First-principles data

When Ca2PtIn [P4/mmm] is calculated with OFR2, the density of states N(E) averaged over approximately EF ± 0.2 eV is 0.484 states/eV per atom.